Simulation summary

compound, space group, theory, result
Ca11Ba, "P6/mmm, hexagonal", r2SCAN, DOS at E_F 1.16 per eV per atom
AcEuCl4, "C2/c, monoclinic", r2SCAN+rVV10, magnetic polarization J 0.48 T; Fermi-level spin polarization 52 %
Eu2InNbO6, P21/c, r2SCAN, magnetic moment per atom 1.40 μ_B/atom
C34H35N3O2, P1, r2SCAN+rVV10, m_h* along a 3.7 m0; hole effective mass along [010] 24 m0